Calculated properties

formula	space group	functional	net magnetization [μB per atom]
LaFe2Ni3	Cmmm	DFT-r2SCAN	1.07